Computed values

* silicon-I, Au_Si–Al_Si complex, charge +1, spin 1/2, about Cs symmetry, nucleus: Si with 4 Si at 2.35 to 2.36 Å, 3.77 Å from the atom with the most spin: r2SCAN on HSE06 geometries (remark: the isotropic part lacks core polarization) isotropic ²⁹Si hyperfine coupling a -11.2 MHz, axial ²⁹Si hyperfine coupling b (A∥ = a + 2b) -3.08 MHz
* 4H-silicon carbide, V_Si–Mg_Si complex, 4H polytype, charge +1, spin 3/2, on the quasi-cubic site of Si and the quasi-cubic site of Si, about C1 symmetry, nucleus: Si with 4 C at 1.83 to 1.90 Å, 1.83 Å from the atom with the most spin: HSE06 (remark: a state with opposed spins is lower; the ground state is unsure; the isotropic part lacks core polarization) isotropic ²⁹Si hyperfine coupling a 11.1 MHz, axial ²⁹Si hyperfine coupling b (A∥ = a + 2b) 0.23 MHz
* beta-silicon nitride in P63/m, point defect Mn_Si, charge -1, spin 2, about Cs symmetry, nucleus: Si with 4 N at 1.69 to 1.74 Å, 3.04 Å from the atom with the most spin: DD-PBE0 on HSE06 geometries (remark: the isotropic part lacks core polarization) isotropic ²⁹Si hyperfine coupling a -5.58 MHz, axial ²⁹Si hyperfine coupling b (A∥ = a + 2b) -0.67 MHz